Computed values

DFT-HSE06 predicts that Ge on Si's site near the interface of pseudomorphic Si0.5Ge0.5 on Si(001) (3.4 Å into the Si from interface 1, at a site bonded to 4 Si) (remark: one site in one model) has a total spin moment in charge state 0 of 0.00 μ_B, a minimum bond length at the Ge atom (Ge–Si bond), charge state 0 of 2.391 Å and an IAO atomic charge of Ge for the defect in charge state 0 of -0.09 e.

PBEsol ΔSCF on r²SCAN+rVV10 geometries predicts that a surface O atom (bonded to 3 Zr, and to W of the adsorbate; 0.3 Å below the adsorbate-free surface's top heavy atom) beside intact adsorbed WF6 on bare monoclinic ZrO2(-111) (coverage 0.75 per nm²) (remark: its lab check passed, but had no case like this; at best metastable, as a reacted form is lower) has an EB(O 1s) (adsorbate-free surface E_vac = 0, calibrated to one experimental line) of 536.96 eV and an oxygen 1s core-electron binding energy shift (ΔCEBE) from the same level in the substrate of 1.62 eV.

r²SCAN+rVV10//rev-vdW-DF2 predicts that dissociation of H from adsorbed BH2OC(CF3)(CHC(CF3)(O)), leaving BHOC(CF3)(CHC(CF3)(O))* with H* also adsorbed, at Ru(0001) (remark: the same calculation in rev-vdW-DF2 missed its lab check; a lower, chelated state may have been missed; DFT didn't follow the whole path) has an energy barrier for the surface reaction from the adsorbed initial state of 0.09 eV.

rev-vdW-DF2 predicts that the band of the Ge-Si stretch of SiH bonded to two Cl and Ge (one mode per cell) at the reacting site after the step SiH2Cl2(g) → SiHCl2* + H* (at the two atoms of one dimer (bare Ge and bare Ge)) on clean 2×1-reconstructed Si(001) surface (simulation cell of 2.4 nm²) (remark: not checked against measurements; the product may have lower forms) has an IR intensity per cell with the field normal to the surface of 0.3 km/mol.

DD-PBE0 on HSE06 geometries gives a Ge–N defect pair (Ge_{Y}–N_{O}) in C-type Y2O3 (charge +1, spin 1/2, on the Y site with 6 O at a mean 2.28 Å, about C1 symmetry, nucleus: N with 1 Ge at 1.86 Å and 3 Y at 2.54 to 2.64 Å, part of the defect and with the most spin) (remark: the sign means little, as η is near 1) a ¹⁴N quadrupole coupling constant e²qQ/h of -4.96 MHz.

r²SCAN+rVV10 predicts that one Se atom on free-standing graphene with a single C vacancy whose 3 rim atoms are replaced by N (remark: barely checked against measurements) has an energy required to remove the atom from its most stable site to the free-atom state of 1.66 eV.

PW6B95-D3(BJ)//ωB97X-D3(BJ) gives the reactant complex of the gas-phase ligand exchange TiHCl3 + AlH3 → TiH2Cl2 + AlH2Cl (singlet) (remark: not checked against measurements) an enthalpy minus the summed enthalpies of the isolated reactants, all at 298 K of -133.1 kJ mol⁻¹.

RPBE predicts that a single Mo adatom at an A step (with a square microfacet) of Re(0001) (remark: the same calculation in r2SCAN+rVV10 missed its lab check on barriers) has a diffusion barrier for hops on the terrace above the step of 0.456 eV, an activation energy for adatom hopping along the foot of the step of 0.747 eV, an Ea for step descent by hopping (initial state at the upper step edge) of 1.053 eV, an EES (hopping), descent saddle relative to terrace saddle of 0.714 eV, a step-descent barrier by exchange, from the upper step edge of 0.725 eV and a ΔEES for the exchange mechanism, ETS(descent) − ETS(terrace) of 0.386 eV.

RPBE gives Ti substituting for Ni at the coincidence interface of NiAl(110) with Ta-terminated WC-type TaN(0001) (one solute atom per 1.51 nm², matched at 13:20 surface cells, rotated by 16.1°, TaN strained by 1.5% and -0.6%) (remark: not checked against measurements; an idealized interface, with no sites tried inside the TaN) a segregation energy at the most stable site, relative to a substitutional site in bulk NiAl (negative = favorable segregation) of -1.05 eV.

optB86b-vdW predicts that HfSSe (Se/Hf/S, bottom to top) atop monolayer ZrS2, AbC BaC stacking (site order bottom to top, uppercase = anion, coherently strained layers) (remark: not checked against measurements) has a VBM energy with the top-side vacuum level set to zero of -5.860 eV and an E_CBM − E_vac (top side) of -5.483 eV.

r²SCAN ΔSCF on r²SCAN+rVV10 geometries predicts that an In atom (bonded to 3 Cl, and to O of the surface) of intact adsorbed InCl3 on α-quartz SiO2(0001) with 9.7 geminal silanols per nm² (coverage 0.70 per nm²) (remark: its lab check passed, but had no case like this; its calibration, in a metal, may not carry over) has an EB(In 3d5/2) (adsorbate-free surface E_vac = 0, calibrated to one experimental line) of 451.68 eV.

DFT-r2SCAN gives an extra Re atom in amorphous Ti37Al27C36 (relaxed from the largest voids, mean over sites) (remark: not checked against measurements; a learned potential made the glass; an estimate, as the glass settled further at some sites) a solution energy relative to bulk Re of 0.13 eV.

transition-state theory on r²SCAN+rVV10 predicts that one Kr atom in non-crystalline Ta2O5 (at one cell's bottleneck, in a ring of 8 Ta and 8 O atoms, centred 1.63 Å from the nearest atom of the undisturbed glass, closest contact Kr to O 2.58 Å) (remark: not checked against measurements; a learned potential made the glass; bonds of the glass change; uncertain by an order of magnitude or more; a real film may be far more permeable) has a cell-specific log10 permeability (mol/(m s Pa), dilute gas, T = 25 °C) of -77.4, a cell-specific log10 permeability (mol/(m s Pa), dilute gas, T = 200 °C) of -54.2 and a cell-specific log10 permeability (mol/(m s Pa), dilute gas, T = 400 °C) of -42.4.

PBEsol ΔSCF on r²SCAN+rVV10 geometries predicts that a surface Hf atom (bonded to 5 O and F, and to 2 F of the adsorbate; 1.4 Å below the adsorbate-free surface's top heavy atom) beside reacted F2 (split into 2 × F (on Hf)) on fluorine-terminated m-HfO2(001) with a bridging F density of 7.6 nm⁻² (at a coverage of 0.95/nm²) (remark: its lab check passed, but had no case like this; one of several forms of this termination; the surface is metastable, as it has a lower form; other products may be lower; less sure for a transition metal in a compound) has a hafnium 4f7/2 core-electron binding energy shift (ΔCEBE) from the same level in the substrate of 0.18 eV.

DFT-r2SCAN gives an O atom (bonded to 3 Ga; 2.69 Å from the defect) at an O vacancy holding one H (charge +1; as H on metal; the missing O was bonded to 2 Ga; nearest metals Ga at 1.8 Å, Ga at 2.0 Å, Ga at 2.7 Å, In at 3.3 Å and In at 3.6 Å) in amorphous In-Ga-O with In:Ga = 1:2 (remark: not checked against measurements; a learned potential made the glass; without the cell's charged background, about 0.2 eV higher per unit of positive charge; with the core hole its sign may differ) an initial-state O 1s core-level binding energy shift relative to the O average in the defect-free film of 0.37 eV and an initial-state O 1s core-level binding energy shift relative to the same atom in the defect-free structure of 0.21 eV.

PBE0-D3(BJ)/SMD//B3LYP-D4 gives acid hydrolysis of the Si–N bond in the silicon nitride cluster model Si(NH2)2(OH)-NH2 by H3O⁺ in aqueous solution (3 additional explicit water molecules, 1 M etchant, associative mechanism) (remark: this method missed its lab check; in ωB97M-V/SMD it lies below a neighboring minimum, so is no barrier from that side) a Gibbs free energy of the second transition state (H transfer) relative to the separated reactants at 25 °C of -15.7 kJ mol⁻¹ and a G_rel of the 3rd TS (2 H transfers, T = 25 °C, separated reactants as reference) of -14.7 kJ mol⁻¹.

rev-vdW-DF2 gives the band of the O-H stretch of hydrogen-bonded OH bonded to Hf and In (one mode per cell) at the reacting site before the step O-HfCl3* + H2O → O-HfCl2(OH)* + HCl (earlier: HfCl4 binds at O-H and loses Cl as HCl) on amorphous InGaZnO4 with 6.9 OH/nm² (simulation cell of 1.2 nm²) (remark: not checked against measurements; one small patch, and a learned potential made the glass; other bonds also changed, which the equation doesn't show) an IR intensity per cell with the field normal to the surface of 370 km/mol.

r²SCAN+rVV10 gives AlN, layered hexagonal, buckling suppressed by constraint, cation-site dopants Sr (12.5%) and Hf (12.5%) (cell and ions relaxed to zero stress, single Al36Sr6Hf6N48 SQS cell) an average Bader charge of Al of 2.50 e, an average Bader charge of Hf of 2.35 e, an average Bader charge of Sr of 1.40 e and an average Bader charge of N of -2.34 e.

r²SCAN-D4//ωB97X-D3(BJ) predicts that the gas-phase dissociative ionization e⁻ + Ta(NtBu)(NMe2)2 → Ta(NtBu)(NMe2) + NMe2⁺ (rearranged) + 2 e⁻ (remark: not checked against measurements) has an Eth (thermochemical, 0 K) of 9.92 eV.

LAK ΔSCF on r²SCAN geometries gives a Ga atom (with a share of the trapped electrons; neighbours O at 1.91, 1.95 and 2.01 Å; nearest metal Ga at 2.45 Å; 1.63 Å from the defect) at an O vacancy with one H 2.5 Å away (charge -1; as H on metal; the missing O was bonded to 3 Ga; the metals nearest to the vacant site are Ga at 1.1 Å, Ga at 1.6 Å, Ga at 2.5 Å, Ga at 3.1 Å and Ga at 3.4 Å) in amorphous Ga2O3 (a-Ga2O3) (remark: not checked against measurements; a learned potential made the glass; metals trap two of the electrons; without the cell's charged background, about 0.2 eV higher per unit of positive charge) a XPS chemical shift ΔEb of the Ga 2p level relative to its mean in the defect-free film of -0.02 eV.

r²SCAN+rVV10 gives adsorbed XeF2 on clean MgO(100) (not dissociated, surface concentration 0.71E14 cm-2) (remark: at best metastable, as a reacted form is lower in r2SCAN+rVV10) a surface preparation energy (distortion to the adsorption geometry) of 0.05 eV, a molecular deformation energy on adsorption of 0.02 eV, an interaction energy between the deformed adsorbate and the deformed surface of -0.64 eV, a non-local van der Waals contribution to the adsorption energy of -0.19 eV, a change in zero-point energy upon adsorption of 0.01 eV and a maximum adsorbate vibrational wavenumber (harmonic approximation) of 530 cm-1.

r²SCAN with a full core hole gives an O atom (neighbours In at 2.08 Å (which has 5 O), In at 2.10 Å (6 O), In at 2.24 Å (6 O); 2.49 Å from the defect) at an O vacancy (charge 0; the missing O was bonded to 4 In; nearest metals In at 1.9 Å, In at 2.1 Å, In at 2.2 Å, In at 2.6 Å and In at 3.6 Å) in amorphous In-Ga-O with In:Ga = 2:1 (broadening = 1 eV, energy calibrated to expt. ZnO peak) (remark: such values missed their lab check; a learned potential made the glass; it may ionize in a larger cell) an onset energy of the oxygen K-edge NEXAFS spectrum at the 0.25 Mb level of 531.22 eV, an intensity-weighted mean energy of the O K-edge absorption (528–548 eV) of 538.26 eV, an energy of the 1st of 3 peaks in the oxygen K-edge X-ray absorption spectrum of 532.7 eV, an O K-edge XAS peak position (peak 2 of 3) of 535.5 eV and a photon energy at the 3rd of 3 O K-edge absorption maxima of 538.5 eV.

RPBE predicts that In at the Cu(111)/Ti(0001) coincidence interface (Γ = 1/0.66 atoms/nm², 4:3 interface supercell, twisted by 30°, Ti lattice strained -0.6% and -0.6%) (remark: not checked against measurements; an idealized interface, with no sites tried inside the Ti) has a segregation energy at the most stable site, relative to a substitutional site in bulk Cu (negative = favorable segregation) of -0.14 eV.

PBEsol ΔSCF on r²SCAN+rVV10 geometries gives a surface Cu atom (bonded to 8 Cu, and to 2 O of the adsorbate; level with the adsorbate-free surface's top heavy atom) beside reacted H2O2 (split into 2 × OH (on Cu)) on bare (100)-oriented copper surface (at a coverage of 0.99/nm²) (remark: other products may be lower) a Cu 2p3/2 binding energy (referenced to the Fermi level, calibrated to one measured line) of 932.31 eV and a copper 2p3/2 core-electron binding energy shift (ΔCEBE) from the same level in the substrate of -0.50 eV.